When anatase TiO₂ co-doped with 2 Al and 1 Mo on Ti sites per 16 formula units (lowest arrangement found, stress-free) is calculated with r²SCAN+rVV10 (remark: this method missed its lab check; these methods wrongly put other TiO2 phases below rutile), the energy relative to the rutile phase is 28.3 meV per formula unit.
We ran DFT-HSE06 on Mg on the Al site neighboring H at an interstitial site in θ-Al₂O₃ (space group #12) (charge +1, spin 1/2, on the Al site with 6 O at a mean 1.93 Å, about C1 symmetry, nucleus: O with 3 Al at 1.76 to 1.90 Å, 2.94 Å from the atom with the most spin) (remark: HSE06, which gave the structure, may spread the hole too far) and found that its net p spin on the atom (in its PAW sphere) is 0.036 electrons.
When rock salt AlN with Zn on 8.33% of the cation sites and Sn on 8.33% of the cation sites (stress-free, one quasi-random Al40Zn4Sn4N48 cell) is calculated with DFT-PBEsol (remark: not checked against measurements), the lattice constant a is 4.126 Å.
When the reaction Cu(CH3CH(CH2)CH3)* → Cu* + CH3CH(CH2)CH3* on Al/Cu-terminated θ-CuAl2(101) is calculated with harmonic transition-state theory on r²SCAN+rVV10//rev-vdW-DF2 (remark: the same calculation in rev-vdW-DF2 missed its lab check on barriers; the surface itself rearranges; only an estimate, as no saddle converged), the log10 of the backward rate constant in s⁻¹ (300 °C, per site at unit coverages) is 8.9.